Computed values

the second transition state in the aqueous cleavage of the Si-O bond of SiF3-OSi(OH)3 (a cluster model of SiO2) by F⁻ with NH4⁺ (3 further explicit waters, etchant at 1 mol/L, its parts already together, associative path; at this point: Si-O forms) was studied in ωB97M-V/SMD//B3LYP-D4, where its Wiberg bond order between the central Si and the leaving O equals 0.61, its partial charge on the central Si from IAO population analysis equals 2.03 e, its IAO atomic charge on the departing O atom equals -1.02 e and its Wiberg bond index of the forming Si–O bond equals 0.08.
Within ωB97M-V/SMD//B3LYP-D4, the second intermediate in the aqueous cleavage of the Si-O bond of Si(OH)3-OAl(OH)3⁻ (a cluster model of a silicate of Al) by HF (3 further explicit waters, etchant at 1 mol/L, associative path; at this point: adduct) is found to have a Wiberg bond order between the central Si and the leaving O of 0.43, a partial charge on the central Si from IAO population analysis of 1.92 e, an IAO atomic charge on the departing O atom of -0.88 e and a Wiberg bond index (WBI) for the new Si-F bond of 0.49.
the third transition state in the aqueous cleavage of the Si-O bond of Si(OSi(OH)3)F2-OSi(OH)3 (a cluster model of SiO2) by HF (3 further explicit waters, etchant at 1 mol/L, associative path; at this point: Si-O breaks) was studied in ωB97M-V/SMD//B3LYP-D4, where its Wiberg bond order between the central Si and the leaving O equals 0.23, its partial charge on the central Si from IAO population analysis equals 2.08 e and its IAO atomic charge on the departing O atom equals -0.88 e.
the first transition state in the aqueous cleavage of the Si-O bond of SiF3-OSiH3 (a cluster model of SiO2) by HF with acetic acid (3 further explicit waters, etchant at 1 mol/L, its parts already together, associative path; at this point: Si-F forms and H transfer) was studied in ωB97M-V/SMD//B3LYP-D4, where its Wiberg bond order between the central Si and the leaving O equals 0.77, its partial charge on the central Si from IAO population analysis equals 2.08 e, its IAO atomic charge on the departing O atom equals -1.01 e and its Wiberg bond index of the forming Si–F bond equals 0.19.
Within ωB97M-V/SMD//B3LYP-D4, the first transition state in the aqueous cleavage of the Si-O bond of Si(OSiH3)2(CH3)-OSiH3 (a cluster model of a low-k organosilicate) by water (helped by NH3) (3 further explicit waters, etchant at 1 mol/L, associative path; at this point: Si-O forms and H transfer) is found to have a Wiberg bond order between the central Si and the leaving O of 0.68, a partial charge on the central Si from IAO population analysis of 1.75 e, an IAO atomic charge on the departing O atom of -1.01 e and a Wiberg bond index of the forming Si–O bond of 0.41.
Within ωB97M-V/SMD//B3LYP-D4, aqueous Si(OSiH3)F2-OSiH3 (before any attack on the bond shown by the dash) is found to have a Wiberg bond order between the central Si and the leaving O of 0.78, a partial charge on the central Si from IAO population analysis of 2.09 e, an IAO atomic charge on the departing O atom of -1.02 e, a highest occupied molecular orbital (HOMO) energy of -11.351 eV and an E(LUMO) (may correspond to a diffuse state) of 0.655 eV.
the second intermediate in the aqueous cleavage of the Si-O bond of Si(OH)F2-OSiH3 (a cluster model of SiO2) by two HF (3 further explicit waters, etchant at 1 mol/L, its parts already together, associative path; at this point: adduct) was studied in ωB97M-V/SMD//B3LYP-D4, where its Wiberg bond order between the central Si and the leaving O equals 0.41, its partial charge on the central Si from IAO population analysis equals 2.03 e and its IAO atomic charge on the departing O atom equals -0.85 e.
the first transition state in the aqueous cleavage of the Si-O bond of Si(OH)3-OB(OH)2 (a cluster model of borosilicate glass) by HF (3 further explicit waters, etchant at 1 mol/L, associative path; at this point: Si-F forms) was studied in ωB97M-V/SMD//B3LYP-D4, where its Wiberg bond order between the central Si and the leaving O equals 0.68, its partial charge on the central Si from IAO population analysis equals 1.93 e, its IAO atomic charge on the departing O atom equals -0.87 e and its Wiberg bond index of the forming Si–F bond equals 0.19.